Calculated properties

r²SCAN+U gives Co2Cr3O12 (P622, hexagonal) (no spin) a heat of formation of -1.30 eV/atom.
DFT (r2SCAN) predicts that Ti3NbAl2 (P-3m1, trigonal) has a heat of formation of -0.36 eV/atom.
DFT (PBE) gives Rb2LiVS4 (Fddd, orthorhombic) a heat of formation of -1.21 eV/atom.
DFT (r2SCAN) gives YMnIn (Cmcm, orthorhombic) a V/N of 22.6 A^3/atom.
DFT (r2SCAN) gives WBe6Al2C6 (R-3, rhombohedral) a net spin moment of 0.00 μB/atom.
r²SCAN+rVV10 gives calcium thioaluminate (CaAl2S4) (I-4, tetragonal) a ρ of 2.34 g/cm³ and an E_coh per atom of 4.73 eV/atom.
DFT (r2SCAN) predicts that Na7Cu4As4 (Pm) has a ρ of 3.63 g/cm³, an energy above the lowest-energy combination of other phases of 63 meV atom⁻¹, an E_coh per atom of 2.70 eV/atom and a DOS at the Fermi level of 0.34 per eV per atom.
As measured, MgAs4 (P41212) has a density of 4.62 g/cm³. DFT (r2SCAN) predicts that MgAs4 (P4_12_12, tetragonal) has a ρ of 4.58 g/cm³ and an E_coh per atom of 2.94 eV/atom.